| compound | system | functional | remark | Ru 3d5/2 core-level binding energy (CLBE, Fermi-level reference, aligned to one measured peak) [eV] | ruthenium 3d5/2 core-electron binding energy shift (ΔCEBE) from the same level in the substrate [eV] |
|---|---|---|---|---|---|
| bare Ru(0001) surface | surface Ru atom (bonded to H and 9 Ru; level with the adsorbate-free surface's top heavy atom) beside reacted SiMe3(OEt) (split into C4H11OSi (on Ru) and CH3 (on Ru)), coverage 0.99 per nm² | RPBE ΔSCF on r2SCAN+rVV10 geometries | its lab check passed, but had no case like this; other products may be lower | 279.69 | -0.30 |